DFT results

Compound	Symmetry	System	Theory	Remark	Result	experiment
single Ir-for-Si substitution in the terminating Si plane of NbSi2(10-12)	-	relaxed Ir position: off-site	RPBE on rescaled rev-vdW-DF2 geometries	the same calculation in rev-vdW-DF2 missed its lab check on pure metals	substitutional energy of Ir at the Si site (μ_Ir and μ_Si from the pure solids) 1.21 eV; energy change on moving the impurity to this site from an equivalent site 4.1 Å below the surface -0.16 eV	-
La2O3 glass	-	reaction La-O + NH3 → La-NH2 + H-O of one molecule with one La-O bond, one representative bond of length 2.34 Å between the attacked La (bound to 7 O) and the departing O (bound to 4 La, at 96°, 102° and 102° to the bond)	rev-vdW-DF2 on r²SCAN+rVV10 geometries	not checked against measurements; a learned potential made the glass; other bonds change too; the search is unsure in glasses with a metal	reactant complex energy with respect to the isolated molecule and the empty glass -0.06 eV	-
rutile SnO2	-	Cl_{O} center, N_defect = 1e20 cm^-3, charge state +1, free-carrier scattering omitted	PBEsol (partly with r²SCAN force constants) + T-matrix and Boltzmann transport	the same calculation in r2SCAN missed its lab check on dopants that give free carriers; the defect's scattering is probably a little low	mode-averaged phonon-defect scattering rate at ν = 1.5 THz 0.85 ns⁻¹; mode-averaged phonon-defect scattering rate at ν = 2 THz 11 ns⁻¹; mode-averaged phonon-defect scattering rate at ν = 3 THz 41 ns⁻¹; mode-averaged phonon-defect scattering rate at ν = 4 THz 38 ns⁻¹; mode-averaged phonon-defect scattering rate at ν = 6 THz 64 ns⁻¹; mode-averaged phonon-defect scattering rate at ν = 8 THz 58 ns⁻¹	-
GaAl3P4	P-43m	vanadium incorporated on the Ga sublattice, chemically ordered alloy	HSE06	this method missed its lab check	most positive stable charge state 0.00 e; minimum stable charge q_min -1 e	-
alpha-quartz SiO2	P3221	Al on Si's site next to S on O's site, charge 0, spin 1/2, about C1 symmetry, nucleus: Si with 3 O at 1.59 to 1.60 Å and 1 S at 2.12 Å, 2.12 Å from the atom with the most spin	HSE06	the isotropic part lacks core polarization	²⁹Si principal hyperfine coupling constant (smallest in magnitude) 24.6 MHz; middle principal silicon-29 HFC value by magnitude 25.1 MHz; ²⁹Si principal hyperfine coupling constant of largest magnitude 26.4 MHz	-
(111) surface of iridium with 25% of its fcc hollows occupied by oxygen in a 2×2 superstructure	-	surface Ir atom (bonded to 9 Ir, and to Cl of the adsorbate; 1.2 Å below the adsorbate-free surface's top heavy atom; one of 2 alike) beside reacted NbCl5 (split into Cl4Nb (on Ir and O) and Cl (on Ir)), at a coverage of 0.98/nm²	PBEsol ΔSCF on r²SCAN+rVV10 geometries	its lab check passed, but had no case like this; other products may be lower	EB(Ir 4f7/2) (EF = 0, calibrated to one experimental line) 60.64 eV; iridium 4f7/2 core-electron binding energy shift (ΔCEBE) from the same level in the substrate -0.17 eV	-
organosilicate glass (SiCOH) with one methyl group to each Si (modelled as Si22C22O33H66)	-	reaction Si-O + CH3OH → Si-OCH3 + H-O of one molecule with one Si-O bond, at one 1.62 Å bond picked as typical, with the attacked Si bonded to 3 O and 1 C, and the leaving O to 2 Si at an angle of 132° to the bond	PBE0-D3(BJ) on r²SCAN+rVV10 geometries	barely checked against measurements; the glass is a bond-switching model; probably about 0.2 eV too low, to judge by coupled cluster on molecules	ΔE‡ (relative to the separated gas molecule and glass) 1.61 eV; transition-state energy above the molecule's lowest state beside the bond 2.10 eV	-
polar orthorhombic (Pca21) Hf0.5Zr0.5O2 with Sr on 6.25% of the cation sites and compensating vacancies on 3.12% of the O sites	-	(001) film with εxx = εyy = -2% in the film plane, one Hf15Zr15Sr2O62 SQS supercell, homogeneous reversal via space group Pbcm, O atoms traversing the cation planes	PBEsol	not checked against measurements	activation barrier for ferroelectric switching 115.9 meV per formula unit; energy offset of the reversed-polarization state from the starting state, without dopant migration 0.3 meV per formula unit; Psp (half the switching charge along c) 61.5 μC/cm2	-
an interstitial O2 molecule in amorphous Ga-Zn oxide (Ga:Zn = 5:1)	-	-	r2SCAN	a learned potential made the glass; not checked against measurements, and a related check on crystals missed	site-to-site standard deviation of the effective correlation energy U at void-adjacent sites 0.33 eV	-
amorphous Ga-Zn oxide (Ga:Zn = 2:1)	-	Zn atom (bonded to 5 O; 3.01 Å from the defect) at interstitial H (charge -1; as a hydroxyl; nearest metals Ga at 2.4 Å, Ga at 2.5 Å, Ga at 2.6 Å, Ga at 2.8 Å and Zn at 3.0 Å)	HSE06 on r²SCAN geometries	such values missed their lab check; a learned potential made the glass; metals trap two of the electrons; includes a lasting rearrangement of the glass	C_Q (e²qQ/h) of ⁶⁷Zn 14.5 MHz	-
otherwise H-saturated Si(001)(2×1)	-	reaction Sb(CH3)3(g) → Sb(CH3)2* + CH3* (dissociative adsorption) at neighbouring atoms of two dimers in one row (bare Si and bare Si), 2.36 nm² surface cell	transition-state theory on rev-vdW-DF2//r²SCAN+rVV10	r2SCAN+rVV10 missed its lab check on barriers	log10 of the surface reaction rate constant in s⁻¹, starting from the adsorbed state, at 400 °C 3.8; log10 of the surface reaction rate constant in s⁻¹, starting from the adsorbed state, at 600 °C 5.8; log10 of the surface reaction rate constant in s⁻¹, starting from the adsorbed state, at 800 °C 7.1; log10 of the surface reaction rate constant in s⁻¹, starting from the adsorbed state, at 1000 °C 8.0	-
TaCl* dissociation to Ta* + Cl* on Al-terminated Al3Ta(110) at a preadsorbed I density of 2.9 nm⁻²	-	surface cell area 1.4 nm²	RPBE//rev-vdW-DF2	this method puts whole depositions too far uphill; an adsorbed state may be short-lived	ΔE of reaction with adsorbates at infinite separation 0.06 eV	-
HfO2	Pca21	Al on Hf's site next to Ta on Hf's site, charge -1, spin 1/2, about C1 symmetry, nucleus: Al with 6 O at 1.89 to 2.10 Å, part of the defect, 3.73 Å from the atom with the most spin	DD-PBE0 on HSE06 geometries	the electron may be partly the host's own	net spin within the atom's Voronoi cell 0.000 electrons	-
(855) W surface	Im-3m	unreconstructed (211) vicinal	r²SCAN+rVV10 on rescaled PBEsol geometries	not checked against measurements; run without spin, though a magnetic state lies lower	vacuum work function 4.33 eV	W (Im-3m): work function 4.5 eV (bulk metal)
Mg on Ir's site in amorphous Ir45Ta55	-	mean over sites	RPBE on r²SCAN geometries	not checked against measurements; a learned potential made the glass; only 1 site gave a value; sites were chosen for an easy hop of the host's atom	Em (hop into adjacent Ir vacancy) 0.75 eV	-
Ta2C	P-3m1	interstitial Be (Be_{i}) diffusion	r2SCAN	-	Bader charge on Be in the most stable configuration -0.20 e; μ(Be) in the lowest-energy state 0 Bohr magnetons; ΔV_rel (ground state) 8.4 Å³; shortest Be–Ta interatomic distance in the most stable configuration 2.26 Å; shortest Be–C interatomic distance in the most stable configuration 2.50 Å	-
wurtzite GaN with Ca on 4.17% of the cation sites and Sn on 4.17% of the cation sites	-	stress-free, one quasi-random Ga44Ca2Sn2N48 cell, single domain	r2SCAN	not checked against measurements	e33 0.82 C/m2; e31 -0.42 C/m2; e15 -0.30 C/m2; effective e31 of a clamped film -0.65 C/m2	-
step HCl* → Cl* + H* on the Al-terminated RuAl(100) surface with a Cl precoverage of 5.6 nm⁻²	-	surface cell area 1.07 nm²	harmonic transition-state theory on rev-vdW-DF2	this method missed its lab check on clean surfaces' barriers; an adsorbed state may be short-lived; the search may have missed a lower arrangement of the layer	log10(k1/s⁻¹), forward step, T = 200 °C 9.3; log10(k1/s⁻¹), forward step, T = 300 °C 10.0; log10(k1/s⁻¹), forward step, T = 400 °C 10.5	-
MgAl2O4 spinel	Fd-3m	interstitial Ni, with the pure elements as reservoirs	rev-vdW-DF2 with HSE06 band edges	a lower state may be missing; not checked against measurements	midgap formation energy 5.38 eV; favored charge state for the Fermi level at the gap center 2 e	-
a 6-layer stack of MoS2 in AbA CaC AbA BcB AbA BcB stacking	-	sites lettered from the bottom, anions in capitals	r²SCAN+rVV10	not checked against measurements	interlayer binding energy per unit area per interface 22.17 meV Å⁻²	-
NbB2	P6/mmm	vacancy-mediated migration of Ag, Nb-site substitutional–vacancy pair, vacancy also on the Nb site	RPBE on r²SCAN geometries	not checked against measurements	vacancy–solute binding energy, positive for attraction 0.06 eV	-
amorphous mixed oxide of indium, gallium and zinc in the atomic proportions 2:1:1	-	O atom (bonded to 3 In and 1 Zn; 2.98 Å from the defect) at an O vacancy (charge 0; the missing O was bonded to 1 In and 2 Ga; nearest metals In at 1.6 Å, Ga at 1.7 Å, Ga at 2.2 Å, Zn at 3.4 Å and Zn at 3.5 Å)	r2SCAN	not checked against measurements; a learned potential made the glass; with the core hole its sign may differ	O 1s BE shift (initial state only) vs. mean O BE of the defect-free film 0.08 eV; initial-state ΔBE(O 1s) vs. the same atom without the defect 0.21 eV	-
a-Ga-Zn-O (cation ratio Ga:Zn = 1:1)	-	H atom (neighbours Zn at 1.61 Å (which has 3 O), Zn at 1.67 Å (3 O); nearest O at 2.67 and 2.82 Å) at an O vacancy holding two H (charge 0; as two H on metals; the missing O was bonded to 2 Ga and 1 Zn; nearest metals Ga at 1.7 Å, Ga at 2.9 Å, Ga at 3.1 Å, Zn at 3.6 Å and Ga at 3.7 Å)	r2SCAN	such values missed their lab check, which had only other elements; a learned potential made the glass; includes a lasting rearrangement of the glass; the sign means little, as η is near 1	NQCC C_Q for ²H -0.049 MHz; asymmetry parameter of the nuclear quadrupole interaction 0.97	-
amorphous InGaZnO4 surface model (OH coverage = 6.9 nm⁻²)	-	band of the symmetric N-C stretch of CH2 bonded to C and N (mixed with the C-C stretch of CH3 bonded to C; rock of CH3 bonded to C; the higher in wavenumber of 2 such; one mode per cell) at the reacting site before the step O-H* + O-SiH2(NEt2)* → (O)2SiH2* + HNEt2 (earlier: SiH2(NEt2)2 binds at O-H and loses NEt2 as HNEt2), cell area 1.2 nm²	r²SCAN+rVV10	not checked against measurements; one small patch, and a learned potential made the glass	infrared intensity per cell for polarization perpendicular to the surface 21 km/mol	-